{"compound": "c-indium sesquioxide", "system": "In monovacancy, charge 0, spin 1/2, on the In site with 6 O at a mean 2.19 Å, about C2 symmetry, nucleus: In with 6 O at 2.13 to 2.47 Å, 2.47 Å from the atom with the most spin, mean of 2 alike", "method": "r2SCAN on HSE06 geometries", "remark": "the isotropic part lacks core polarization", "isotropic hyperfine coupling constant a_iso for ¹¹⁵In [MHz]": -37.7, "b(¹¹⁵In) (A∥ = a + 2b) [MHz]": 0.49}
{"compound": "IGZO", "space_group": "P2/m, No. 10", "system": "N substituting for O next to an In monovacancy, Ga and Zn ordered in rows, charge 0, spin 1, on the In site with 6 O at a mean 2.19 Å and the O site with 1 Ga and 3 In at a mean 2.15 Å, about C1 symmetry, nucleus: In with 5 O at 2.09 to 2.26 Å and 1 N at 2.45 Å, 2.45 Å from the atom with the most spin", "method": "PBEsol on HSE06 geometries", "remark": "the isotropic part lacks core polarization", "isotropic hyperfine coupling constant a_iso for ¹¹⁵In [MHz]": 203, "b(¹¹⁵In) (A∥ = a + 2b) [MHz]": 11.1}
{"compound": "zinc-blende InP", "space_group": "F-43m", "system": "vacancy of In next to a vacancy of P, charge +1, spin 1/2, about Cs symmetry, nucleus: In with 4 P at 2.54 to 2.57 Å, 2.56 Å from the atom with the most spin", "method": "DD-PBE0 on HSE06 geometries", "remark": "the isotropic part lacks core polarization", "isotropic hyperfine coupling constant a_iso for ¹¹⁵In [MHz]": -90.7, "b(¹¹⁵In) (A∥ = a + 2b) [MHz]": -1.91}